Simulation summary

- MnPd12Sb3 (space group P4/mmm, no. 123), neutral Pd vacancy defect (VPd) (site 4 of 5), 32-atom supercell, referenced to the pure elements: SevenNet-l3i5 (machine-learned potential) E_f 0.92 eV
- HfMnIr2 (space group Fm-3m, no. 225): hybrid DFT (HSE06) density of states within about 0.2 eV of the Fermi energy 0.123 states/eV per atom, near-EF spin polarization 93.49 %, maximum spin magnetic moment on a single atom 4.352 μB
- C15 NbCr2 (space group Fd-3m, no. 227), Cu substitutional on Nb (CuNb), 1 in every 8 substituted: rev-vdW-DF2 density of states within about 0.4 eV of the Fermi energy 0.964 states/eV per atom
- Sn4AsTe7 (space group P-3m1, no. 164), S substitutional on Te (STe) (site 4 of 4), 1 in every 21 substituted: r2SCAN+rVV10 density of states within about 0.4 eV of the Fermi energy 0.415 states/eV per atom
- Na2MgSnSe4 (space group I-4, no. 82), (100) slab, film 13.8 angstroms in thickness: HISS conduction band minimum below the vacuum level 3.79 eV
- VAl5 (space group P6322, no. 182), (10-10) slab, film 8.4 angstroms in thickness: PBEsol+DMFT long-time d-shell moment in the paramagnet (maximum over sites) 3.029 μB, largest instantaneous d-shell magnetic moment 3.322 μB
- NbRhNi4 (space group F-43m, no. 216): rev-vdW-DF2 density of states within about 0.4 eV of the Fermi energy 1.174 states/eV per atom
- InGa3Al2As6 (space group C2, no. 5), Zn substitutional on Ga (ZnGa) (site 1 of 2), 1 in every 12 substituted: hybrid DFT (HSE06) calculated largest spacing between adjacent energy levels near the Fermi level 1.514 eV, calculated energy of the lowest unoccupied state relative to the highest occupied state 0.000 eV
- TiIr4Zn2Ga (space group P4/mmm, no. 123), neutral Ti vacancy defect (VTi), 32-atom supercell, referenced to the pure elements: MACE-MPA-0 (machine-learned potential) E_f 4.49 eV
- NiV2O6 (space group C2/c, no. 15), (001) slab, film 10.6 angstroms in thickness: mBEEF maximum spin magnetic moment on a single atom 1.672 μB
- SnGeBi4Te8 (space group P2/m), sheet, 1 layer: hybrid DFT (HSE06) me* 0.11 m0
- In3Ga3P2As4 (space group P1, no. 1), S substitutional on As (SAs) (site 3 of 4), 1 in every 8 substituted: PET-OMat-S (machine-learned potential) energy of substitution -0.38 eV